boron subarsenide in R-3m, No. 166; PBEsol; lowest zone-center optical phonon frequency (negative if imaginary) 223.0 cm-1; average high-frequency dielectric constant 7.751; static refractive index n(0) averaged over directions 2.784; birefringence n_∥ − n_⊥ relative to the optic axis 0.041
BAl₂NP₂ in P3m1, No. 156; PBE; lowest zone-center optical phonon frequency (negative if imaginary) 97.41 cm-1
NiCo₂Fe₃ in P4/mmm, No. 123; EAM (force field); lowest zone-center optical phonon frequency (negative if imaginary) 141.4 cm-1
hexagonal tungsten disilicide, (0001) biaxial strain, ε = -1.2%; PBE; lowest zone-center optical phonon frequency (negative if imaginary) 153.4 cm-1
pyrite titanium dioxide; PBE; lowest zone-center optical phonon frequency (negative if imaginary) -258.0 cm-1
SnIn in P6₃/mmc, No. 194; PBE+D3(BJ); lowest zone-center optical phonon frequency (negative if imaginary) 73.21 cm-1
CuAl in P4/mmm, No. 123, (110) biaxial strain, ε = +1%; PET-OMAD-S (machine-learned potential) (remark: doubtful: it relaxed to a cell whose proportions differ from the given one's by over 8%); lowest zone-center optical phonon frequency (negative if imaginary) 205.5 cm-1
Cs2IBr in Fm-3m, +0.8% biaxial strain in the (001) plane; SevenNet-0 (machine-learned potential); lowest zone-center optical phonon frequency (negative if imaginary) -30.55 cm-1
NaHV2O6 in R3; PET-MAD-S 1.6 (machine-learned potential); lowest zone-center optical phonon frequency (negative if imaginary) -1512 cm-1
AlBiGa₂O₆ in Cm, No. 8; PBEsol; lowest zone-center optical phonon frequency (negative if imaginary) 67.48 cm-1
tantalum phosphide in P-6m2, No. 187, (0001) biaxial strain, ε = +2.4%; r2SCAN; lowest zone-center optical phonon frequency (negative if imaginary) 312.1 cm-1
hexagonal-diamond Ge in P63/mmc, +2.4% biaxial strain in the (0001) plane; LAK; lowest zone-center optical phonon frequency (negative if imaginary) 62.49 cm-1
1T-tin diselenide in P-3m1, No. 164, ε_[11-20] = +0.75%, uniaxial; revPBE+D3(BJ); lowest zone-center optical phonon frequency (negative if imaginary) 135.1 cm-1
NbVC₂ in P-6m2, No. 187, (0001) biaxial strain, ε = -2%; PBEsol; lowest zone-center optical phonon frequency (negative if imaginary) 203.4 cm-1
Sc2InBN4 in P4/mmm; PBEsol; lowest zone-center optical phonon frequency (negative if imaginary) -565.4 cm-1
beta-lithium aluminide in Fd-3m, No. 227, +3% [001] uniaxial strain, lateral dimensions fixed; PBE; lowest zone-center optical phonon frequency (negative if imaginary) 245.5 cm-1
IrMn₃ in P6₃/mmc, No. 194; PBE; lowest zone-center optical phonon frequency (negative if imaginary) 33.95 cm-1
NaCl-type strontium telluride, +1.6% biaxial strain parallel to (001), zero out-of-plane strain; r2SCAN; lowest zone-center optical phonon frequency (negative if imaginary) 104.0 cm-1
tin nitride in I-43d, No. 220; PBEsol; lowest zone-center optical phonon frequency (negative if imaginary) 72.35 cm-1
MoWS₄, two-dimensional (2D) nanosheet, strained -2% along both in-plane axes; PET-OMat-S (machine-learned potential); lowest zone-center optical phonon frequency (negative if imaginary) 148.9 cm-1
La2TiFeO6 in P4/mmm; PET-OMat-S (machine-learned potential); lowest zone-center optical phonon frequency (negative if imaginary) -74.22 cm-1
Ru₂MoZrN₂ in P4mm, No. 99; MACE-MPA-0 (machine-learned potential); lowest zone-center optical phonon frequency (negative if imaginary) -81.84 cm-1
Zn₈S₅Se₃ in P3m1, No. 156; MACE-MPA-0 (machine-learned potential); lowest zone-center optical phonon frequency (negative if imaginary) 27.93 cm-1
calcium titanate in R3m, No. 160, fixed SrTiO₃ cell; PBE; lowest zone-center optical phonon frequency (negative if imaginary) 25.57 cm-1